r2SCAN+rVV10 predicts that V2Ta3AgO13 (space group Cm) has an elongation of the equilibrium shape of 1.